Compound & Space group & Method & Result \\
\hline
manganese titanium sulfide (MnTi$_{4}$S$_{8}$) & P$\bar{3}$m1, no. 164 & r2SCAN+rVV10 & electrons per atom (filled shells, Mn 3d) 5.5; band centre from the Fermi level (filled shells, Mn 3d) -3.57 eV; electrons per atom (filled shells, Ti 3d) 2.7; band centre from the Fermi level (filled shells, Ti 3d) -3.45 eV; electrons per atom (filled shells, S 3p) 4.6; band centre from the Fermi level (filled shells, S 3p) -3.78 eV \\
Sc-Mg-Hf compound Sc$_{4}$MgHf & P4/mmm, no. 123 & DFT-r2SCAN & electrons per atom (filled shells, Sc 3d) 1.9; band centre from the Fermi level (filled shells, Sc 3d) -0.94 eV; electrons per atom (filled shells, Hf 5d) 3.2; band centre from the Fermi level (filled shells, Hf 5d) -1.12 eV \\
rubidium strontium ytterbium arsenide (Rb$_{2}$SrYbAs$_{2}$) & P$\bar{4}$m2, no. 115 & r2SCAN+rVV10 & electrons per atom (filled shells, Rb 4p) 6.0; band centre from the valence band top (filled shells, Rb 4p) -13.35 eV; electrons per atom (filled shells, Yb 5d) 1.5; electrons per atom (filled shells, Yb 4f) 13.9; band centre from the valence band top (filled shells, Yb 4f) -0.04 eV; electrons per atom (filled shells, As 4s) 1.6 \\
triplite lithium copper fluorosulfate & - & DFT-r2SCAN & elastic constant (C44) 18.5 GPa; elastic constant (C55) 25.2 GPa; elastic constant (C66) 32.2 GPa; elastic constant (C15) -17.6 GPa; elastic constant (C25) -5.2 GPa; elastic constant (C35) 1.1 GPa \\
Ho-Tl compound HoTl & Pm$\bar{3}$m, no. 221 & DFT-r2SCAN & plasma frequency 4.69 eV; rms Fermi velocity 5.61 ×10⁵ m/s; resistivity times mean free path 16.9 ×10⁻¹⁶ Ω m² \\
Ca(SH)Cl & C2/m & r2SCAN+rVV10 & field gradient Vzz (Cl) -1.43 ×10²¹ V/m²; field gradient's asymmetry (Cl) 0.87; quadrupole coupling size (Cl) 2.82 MHz; highest NQR line (Cl) 1.58 MHz \\
Pd-Pt-In compound Pd$_{4}$PtIn & Cmmm, no. 65 & DFT-r2SCAN & interband ε2 (0.5 eV) 81; interband ε2 (0.75 eV) 57; interband ε2 (1 eV) 49; interband ε2 (1.25 eV) 40; interband ε2 (1.5 eV) 31; interband ε2 (2 eV) 18 \\
Y-Ag-Ga compound Y$_{6}$AgGa$_{2}$ & Immm, no. 71 & DFT-r2SCAN & permittivity at 633 nm (ε1) -0.92; permittivity at 633 nm (ε2) 15 \\
calcium iron nitride (Ca$_{2}$FeN$_{2}$) & C2/m, no. 12 & DFT-HSE06 & theoretical least direct gap 1.65 eV \\
Ca-Pt-Cu compound Ca$_{2}$PtCu & P2$_{1}$/m, no. 11 & DFT-r2SCAN & nearest neighbours (Pt–Cu) 2.54 Å; nearest neighbours (Ca–Cu) 2.97 Å \\
Hf-Al-Sn compound Hf$_{6}$AlSn$_{2}$ & P$\bar{6}$2m, no. 189 & DFT-r2SCAN & interband ε2 (0.5 eV) 37; interband ε2 (0.75 eV) 28; interband ε2 (1 eV) 20; interband ε2 (1.25 eV) 24; interband ε2 (1.5 eV) 26; interband ε2 (2 eV) 24 \\
CaCrSi$_{2}$O$_{6}$ & Pbca, no. 61 & r2SCAN+U & energy above hull 101 meV/atom; density 3.28 g/cm³ \\